Task: estimate the r2SCAN+rVV10 result for a freestanding HfO2 membrane with (001) faces and 6 cation layers, derived from the tetragonal P42/nmc polymorph (2 oxygen per 25 Å² of each face exchanged for 2 fluorine apiece, indices for lattice parameters 3.6, 3.6 and 5.2 Å) (remark: not checked against measurements; the bare film is only metastable; it may have no barrier to the lower form; only metastable).
Answer: energy change from the bare film (per O replaced by 2 F, taking up HF and giving off H2O, negative if favorable) -2.082 eV and change in ionisation energy from the bare film (from the bulk band edge, mean of both faces) 0.40 eV

Q: What does r2SCAN on r2SCAN+rVV10 geometries give for a freestanding ZrO2 membrane with (112) faces and 8 cation layers, derived from the tetragonal P42/nmc polymorph (planes indexed using lattice constants 3.6, 3.6, 5.2 Å, after adsorption of 3 NH3 on each face of the 37 Å² cell) (remark: not checked against measurements; the bare film is only metastable; it may have no barrier to the lower form; only metastable)?
A: The energy change from the bare film (per NH3 taken up, negative if favorable) is -0.982 eV.

Task: estimate the one-shot HSE06 on r2SCAN+rVV10 orbitals and geometries result for a Pca2_1 Hf0.5Zr0.5O2 (011) slab in vacuum (8 cation layers) (polarization parallel to c, Hf and Zr on alternate planes, -3% in-plane biaxial strain, 1 × (OH⁻ added at the polarization's positive face, H⁺ added at its negative face) per 35 Å² cell) (remark: not checked against measurements; the bare film is only metastable; it may have no barrier to the lower form; only metastable).
Answer: energy change from the bare film (per pair of charges put on the faces, taking up H2O, negative if favorable) -4.059 eV